orthorhombic Ge1 La2 Zn3 in Pmm2, orthorhombic, mercury-on-zinc substitution (Hg_Zn) (next to 2 Ge and 1 Zn), 1/12 substitution / GAM / density of states within about 0.4 eV of the Fermi level 0.929 states/eV per atom